Computed values

RPBE//rev-vdW-DF2 gives the reaction MoCl5(gas) + 13/4 SiH2I2(gas) ⟶ MoSi2(solid) + 5/4 SiCl4(gas) + 13/2 HI(gas) (remark: this method missed its lab check, putting depositions too far uphill) an electronic reaction energy of -0.36 eV, a reaction free energy with each gas at 1 bar (200 °C) of -2.34 eV, a reaction free energy with each gas at 1 bar (300 °C) of -2.69 eV and a reaction free energy with each gas at 1 bar (400 °C) of -3.04 eV. rev-vdW-DF2 gives Ru(CH2CHCHCH2)(CO)2* → Ru(CO)2* + CH2CHCHCH2* on Ru(0001) (remark: this method puts whole depositions too far uphill) a reaction energy (each species adsorbed separately) of -0.38 eV. HSE predicts that an O vacancy with added H near the interface of amorphous SiO2 on amorphous InGaZnO4 (0.3 Å into the amorphous SiO2 from interface 1) (remark: one site in one model; a nearby site is lower; a lower state of another sort isn't counted; the passivant doesn't stay bonded at the defect; its depth differs with its charge; not checked against measurements) has a binding energy (positive if bound) relative to a free H atom (Fermi level at the VBM of amorphous InGaZnO4) of 5.05 eV and a binding energy (positive if bound) relative to a free H atom (Fermi level at mid-gap of amorphous InGaZnO4) of 3.74 eV. ωB97M-V/C-PCM//B3LYP-D4 gives the aqueous Ge–Si oxidation reaction between H2O2 and the Ge(SiH3)3–SiH3 molecular cluster model of SiGe (+3 explicit H2O, 1 M etchant, 1-step oxidation) (remark: this method missed its lab check; the change with temperature is unreliable; ωB97M-V's barriers for Ge and SiGe are far above those from measured etch rates) a log10 of the Eyring rate per bond in s⁻¹ (80 °C, 1 mol/L of etchant) of -8.9. r²SCAN+rVV10 gives a shorted PbTiO3-based FeCAP (P4mm phase, (001) orientation) with Pt(001) electrodes (17 cation planes thick, ending in PbO, fcc Pt strained to fit the film, abrupt single-domain model, with La in place of all the outermost cations at its top interface, polarized away from the top interface) (remark: not checked against measurements; a band edge is near the Fermi level in r2SCAN+rVV10, so carriers may spill into the film) an out-of-plane polarization in the film's middle as a share of the bulk's of 90 %. HSE06 (partly with r²SCAN force constants) + T-matrix and Boltzmann transport predicts that the point defect Nb(Si) in beta-Si3N4 (charge state +1, free-carrier scattering neglected, directionally averaged) (remark: the same calculation in r2SCAN missed its lab check on dopants that give free carriers; the defect's scattering is probably a little low; may not be converged in the phonon mesh; rough, as it's largely extrapolated to long waves; this method makes the pure crystal's conductivity far too high) has a lattice thermal conductivity at 300 K (1e21 defects/cm³) of 27.0 W/(m K). rev-vdW-DF2 on r²SCAN+rVV10 geometries predicts that the reaction Si-O + NH3 → Si-NH2 + H-O of one molecule with one Si-O bond in amorphous silicon oxycarbide with 9% C and no H (modelled as Si42C10O64) (mean over 3 typical bonds) (remark: barely checked against measurements; the glass is a bond-switching model; probably about 0.2 eV too low, to judge by coupled cluster on molecules; at some sites the attacked bond doesn't fully break; at some sites it includes the molecule's move from another atom, where it may react more easily) has an activation barrier (from the molecule's lowest state beside the bond) of 2.02 eV. ωB97M-V//ωB97X-D3(BJ) predicts that gaseous NiF⁻ (anion of: nickel monofluoride) (remark: a ground state's spin is unsure; an electronic state is unsure) has a ground-state spin multiplicity of 3. r²SCAN molecular dynamics predicts that the recoil ejection of SiCl from the surface of Cl-modified Si(100) (1.7 Cl atoms/nm² added to the clean p(2×2) buckled-dimer surface) (SiCl group with 3 Si–Si bonds to the solid and its Si at 1.93 Å below the outermost atom, launched as a whole along the outward normal, 1.18 nm² surface cell, T = 0 K) (remark: not checked against measurements) has an outward kinetic energy left to the SiCl once it has escaped (estimated after a recoil of 9.227 eV) of 0.35 eV, an outward kinetic energy left to the SiCl once it has escaped (estimated after a recoil of 9.757 eV) of 1.74 eV and an outward kinetic energy left to the SiCl once it has escaped (estimated after a recoil of 10.91 eV) of 3.33 eV. collision-limit rate theory on CCSD(T)//ωB97X-D3(BJ) predicts that the gas-phase reaction NbCl5 + HCOOH → Nb(HCOO)Cl4 + HCl (remark: the same calculation in ωB97M-V missed its lab check on rates; no saddle was found, and the real rate may be far lower; a second search found a slower path, over a saddle) has a log10 of an upper bound on the rate constant in cm³ molecule⁻¹ s⁻¹ (100 °C, high-pressure limit) of -9.5, a log10 of an upper bound on the rate constant in cm³ molecule⁻¹ s⁻¹ (200 °C, high-pressure limit) of -9.4, a log10 of an upper bound on the rate constant in cm³ molecule⁻¹ s⁻¹ (300 °C, high-pressure limit) of -9.4 and a log10 of an upper bound on the rate constant in cm³ molecule⁻¹ s⁻¹ (400 °C, high-pressure limit) of -9.4. r²SCAN+rVV10//rev-vdW-DF2 predicts that CHCHCHO on the (111) surface of copper (remark: the same calculation in rev-vdW-DF2 missed its lab check) has a formation energy (against CH4(g), H2O(g) and H2(g)) of 4.74 eV. RPBE//rev-vdW-DF2 gives *CCHN → *CHC + *N on the Al/Ni-terminated NiAl(110) facet (remark: not checked against measurements) a reaction energy (each species adsorbed separately) of 0.09 eV. ωB97M(2)//PBE0-D3(BJ) predicts that the gas-phase reaction WO2Cl2 + H2 → WO2HCl + HCl (remark: not checked against measurements) has an activation enthalpy at 298 K (one step, from separated reactants) of 147.1 kJ/mol. HSE06 ΔSCF on r²SCAN+rVV10 geometries predicts that a C atom (in C2H6InO3; bonded to 3 H and In) of the adsorbed product of the step O-InMe2* + O3 → O-InMe(OOOMe)* (earlier: InMe3 binds at O-H and loses Me as CH4) on α-cristobalite SiO2(101) surface with 4.9 single silanol groups per nm² (adsorbed at an areal density of 0.61/nm²) (remark: its lab check passed, but had no case like this; the product may have lower forms) has a core-level C 1s binding energy (from the vacuum level of the adsorbate-free surface, calibrated to one measured line) of 289.97 eV. r²SCAN+rVV10 gives wurtzite ZnO with Ca on 25% of the cation sites ((0001) film at -3% biaxial strain, one quasi-random Zn36Ca12O48 cell) (remark: the same calculation in HSE06 missed its lab check) a calculated band gap (counting any defect levels) of 1.9 eV. r²SCAN + dilute-defect thermodynamics with r²SCAN vibrations gives the point defect Al(i) in cubic Al2La (space group Fd-3m) (most favourable hollow-site position identified, excluding dumbbell configurations) (remark: not checked against measurements) a log10 of the equilibrium concentration per lattice site at 400 °C (stoichiometric crystal) of -19.8, a log10 of the equilibrium concentration per lattice site at 400 °C (0.2 at.% excess Al) of -16.7 and a log10 of the equilibrium concentration per lattice site at 400 °C (0.2 at.% excess La) of -23.9.